DFT results

tetragonal CPb3 (P-4m2, tetragonal) / PET-OMat-S (machine-learned potential) / elastic tensor component C11: 73.38 GPa / elastic tensor component C12: 17.45 GPa / elastic tensor component C13: 31.85 GPa / elastic tensor component C33: 90.88 GPa / elastic tensor component C44: -3.46 GPa
rhombohedral PbSiP2 (R3m, rhombohedral) / PET-MAD-S 1.6+D3(BJ) (machine-learned potential) / elastic tensor component C11: 94.56 GPa / elastic tensor component C12: 25.63 GPa / elastic tensor component C13: 3.35 GPa / elastic tensor component C33: 29.73 GPa / elastic tensor component C44: -1.11 GPa